First-principles data

Compound & System & Theory & Anisotropic Eliashberg Tc with the r2SCAN functional (incl. SOC correction, if any) [K] \\
\hline
C15 LaMg$_{2}$ & spin-orbit: if heavy & anisotropic Eliashberg theory in r2SCAN & 1.0 \\